| Crystal | Symmetry | System | Theory | Result |
|---|---|---|---|---|
| SrAg4Cd(11-20) | P-6m2 | - | DFT (PBEsol) | specific surface energy 0.88 J m⁻² |
| CdBe4Te5 | I-4 | pair: Be Cd | a learned potential, in random cells that it relaxed and DFT didn't | ordering energy from a machine-learning potential, with cells relaxed by the potential rather than by DFT 13 meV atom⁻¹ |